First-principles data

compound	case	functional	remark	result
a-In–Ga–Zn–O with cation ratio In:Ga:Zn = 4:2:3	O atom (bonded to 2 Ga and 1 Zn; 3.93 Å from the defect) at interstitial H (charge -1; as a hydroxyl; nearest metals Ga at 2.4 Å, Zn at 2.6 Å, Zn at 2.8 Å, In at 2.9 Å and Ga at 3.0 Å)	r2SCAN	not checked against measurements; a learned potential made the glass; metals trap two of the electrons, and in HSE06 such forms are almost never as stable as charge +1; without the cell's charged background, about 0.2 eV higher per unit of positive charge; with the core hole its sign may differ	initial-state O 1s binding-energy shift (relative to its element's mean in the defect-free film) -0.19 eV; initial-state O 1s binding-energy shift (relative to the same atom without the defect) -0.07 eV
cerium-doped Hf<sub>0.5</sub>Zr<sub>0.5</sub>O<sub>2</sub>, antipolar orthorhombic phase (Pbca), dopant concentration 6.25% of cation sites	clamped to the polar phase's (001) plane at 0% biaxial strain, in its own lowest orientation, one quasi-random Hf15Zr15Ce2O64 cell	r2SCAN+rVV10	-	effective coordination number of Ce 6.8; mean bond length of Ce 2.261 Å; effective coordination number of Hf 6.9; mean bond length of Hf 2.137 Å; effective coordination number of Zr 6.8; mean bond length of Zr 2.150 Å
surface decomposition of C<sub>2</sub>H<sub>6</sub>* to C<sub>2</sub>H<sub>5</sub>* + H* on the Si termination of TiSi<sub>2</sub>(111) in the C54 phase	-	RPBE//rev-vdW-DF2	not checked against measurements	reaction energy (each species adsorbed separately) 0.47 eV
polar Pca2₁ Hf<sub>0.5</sub>Zr<sub>0.5</sub>O<sub>2</sub> with cation-site La and anion-site F fractions of 3.12% and 1.56% respectively	stress-free, one quasi-random Zr16Hf15LaO63F cell	r2SCAN+rVV10	not checked against measurements	mean optical permittivity 4.86
β-Si3N4(0001) with 6.0 OH and 6.0 NH per nm², carrying the product of O-H* + MoO2Br2 → O-MoO2Br* + HBr	reaction MoO2Br* + H2 → MoHOBr(OH)*, 1.50 nm² cell	optB88-vdW//r2SCAN+rVV10	not checked against measurements; the reference surface relaxed to a lower form; the slab has a lower form	transition-state energy (relative to the separated reactants) 1.58 eV; reaction energy (from the separated reactants to the adsorbed products) 0.39 eV
bare Ru(0001)	surface Ru atom (bonded to 9 Ru, and to C of the adsorbate; 0.1 Å above the adsorbate-free surface's top heavy atom) beside intact adsorbed hexafluoroacetylacetone (enol), coverage 0.99 per nm²	r2SCAN on r2SCAN+rVV10 geometries	-	Bader charge of Ru (ground state) 0.07 e; Bader charge of Ru (with the core hole, counting its charge) -0.23 e
wurtzite GaN with Sb on 33.3% of the cation sites	stress-free, one quasi-random Ga32Sb16N48 cell	LDA	the same calculation in r2SCAN+rVV10 missed its lab check	optical permittivity perpendicular to c 9.40; optical permittivity along c 10.88
4H-SiC(0001), with one H on each top Si atom, after replacing 3.1 H per nm² by F	removal of one surface atom as SiF(g), 0.98 nm² cell	r2SCAN+rVV10	not checked against measurements; an upper bound; on the hexagonally stacked one of this polytype's two terraces	removal energy (at the easiest site found, with any ligands taken from the surface) 9.68 eV